{"formula": "S₄SiZn₂", "sg": "C222₁", "xc": "HSEsol", "theoretical smallest direct band-gap energy Eg,dir [eV]": 3.71, "ρ [g/cm^3]": 3.34}